formula; space group; theory; electronic DOS at the Fermi energy [per eV per atom]
rhombohedral Sc2SbS; R-3m, No. 166; r²SCAN; 0.47
tetragonal CoNiAl2; P4/mmm, No. 123; r²SCAN; 0.33
Ni5Cu2SiB2; P4/mbm; r²SCAN; 0.41
CsCl-type YRh; -; r²SCAN; 0.44